| compound | space group | functional | result |
|---|---|---|---|
| Y3Ir | Pnma | DFT (r2SCAN) | current spin polarisation (positive for majority spin) 0.0 %; minimum directional plasma frequency 1.63 eV; max. eigenvalue of the ωp tensor 1.87 eV; ρλ figure of merit 32.8 10⁻¹⁶ Ω m²; minimum ρλ over the transport axes 30.2 10⁻¹⁶ Ω m²; ρλ figure of merit along the least favorable axis 34.3 10⁻¹⁶ Ω m² |
| Sr2Pd2Al | Fdd2 | DFT (r2SCAN) | integrated solar absorptance A_sol of an optically flat surface 39 %; localised surface plasmon Q factor (−ε1/ε2) for 633 nm light 0.67; optical reflectivity at a wavelength of 633 nm 62 %; light transmittance τv of a layer of thickness 10 nm under daylight illumination 42 %; absolute reflectance anisotropy between polarizations at 633 nm 15 points; ratio of the two largest principal plasma energies (smaller/larger) 0.78 |
| ThSbN | I4/mmm | r2SCAN+rVV10 | computed bandgap 0.00 eV |
| SrCuSi | P63/mmc | r2SCAN, from the Fermi surface | average plasma frequency 4.88 eV |
| KPtC6Sb2 | P3m1 | phonons alone in PBEsol, at 300 K | electron MFP at 300 K 17.8 nm |
| ZrCoSn | P-62m | r2SCAN+rVV10, from the Fermi surface | average plasma frequency 1.79 eV |
| TlCu2Te2 | I4/mmm | r2SCAN, from the optical spectrum | plasma frequency of the conduction electrons 3.37 eV |
| Bi2IBr | C2/m | r2SCAN+D4, averaged at 300 K | average hole effective mass 0.78 m_0 |
| Na5AgTe3 | P3m1 | DFT (PBEsol) | mass density 3.76 g/cm³ |
| La3Y2C | P6_3/mmc | PBEsol with the coupling to phonons | Sommerfeld coefficient 19.10 mJ/(mol K²) |
| TlH3S2 | Pmma | the Wannier-Mott model (on r2SCAN's masses and permittivity) | Wannier-Mott exciton radius 12.1 Å; exciton binding energy Eb (Wannier–Mott model) 0.143 eV |
| Sr3SnSe2S2 | Fmm2 | DFT (r2SCAN) | heat of formation -1.91 eV atom⁻¹ |
| K2LaBrF4 | P4/mmm | DFT (PBEsol) | PBEsol temperature derivative of pressure at constant volume and 300 K 2.79 MPa/K |
| HgCdO2 | C2/m | optB86b-vdW | magnetic moment 0.00 μ_B/atom |
| K2TlAs5S9 | P1 | r2SCAN+rVV10 | computed bandgap 1.69 eV |
| YCH | C2/m | anisotropic Eliashberg theory in r2SCAN | superconducting transition temperature from anisotropic Eliashberg theory with the r2SCAN functional 1.9 K |